First-principles data

When Pt$_{3}$VSe$_{6}$Te$_{2}$ (P3m1, No. 156) (-1% axial strain in the [11$\bar{2}$0] direction) is calculated with HSE06+D3(BJ), the maximum atom-resolved spin moment is 1.942 μ_B.
When PtFe$_{3}$ (P4/mmm, No. 123) is calculated with LDA (remark: doubtful), the Fermi velocity averaged over the Fermi surface is 2.508 10⁵ m/s.
When AlAg$_{2}$Ti (Fm$\bar{3}$m, No. 225) is calculated with r2SCAN, the K$_{0}$ is 127 GPa.
We ran HSE06 on Ni$_{5}$Ba$_{6}$O$_{15}$ (R32, No. 155) and found that its computed bandgap is 2.49 eV.